Calculated properties

- cubic CoAuCuIn [F$\bar{4}$3m]: AM05 (remark: doubtful) net magnetization 0.20 μB per atom
- ordered In$_{0.5}$Ga$_{0.5}$S, neutral Vac$_{Ga}$ center in a sheet, 36 atoms per supercell: HSE06 (remark: doubtful) valence band maximum below the vacuum level 6.46 eV